Computed values

| compound | symmetry | theory | density ρ [g/cm3] | atomisation energy per atom [eV/atom] |
|---|---|---|---|---|
| CuNa₂KO₂ | I4mm | DFT-r2SCAN | 2.98 | 3.33 |